Simulation summary

Compound & Case & Method & Remark & Al 2p3/2 core ionization energy (relative to the vacuum level of the surface with no adsorbate, calibrated using one experimental peak) [eV] \\
\hline
clean (10$\bar{1}$0) surface of AlN & surface Al atom (bonded to 3 N, and to N of the adsorbate; 0.1 Å above the adsorbate-free surface's top heavy atom; Al-N 1.87 to 1.89 Å, Al-adsorbate N 1.87 Å; one of 2 alike) beside reacted Sn(NMe2)4 (split into C4H12N2Sn (on Al and N), C2H6N (on Al and N) and C2H6N (on Al)), coverage 0.59 per nm² & PBEsol ΔSCF on r2SCAN+rVV10 geometries & its lab check passed, but had no case like this; its calibration, in a metal, may not carry over; other products may be lower & 77.66 \\